Computed values

PBEsol on r2SCAN geometries gives the mean line of the regular Mo atoms inside the electrode in a stack of monoclinic HfO2(010) between Mo(110) electrodes (remark: one small model of the interface) a σ of the initial-state Mo 3d core-level shifts over atoms of 0.02 eV.